Computed values

Q: What does DFT-LDA give for Zr4Si2CN (P-3m1, trigonal)?
A: The density of states within about 0.2 eV of the Fermi level is 0.384 states/eV per atom.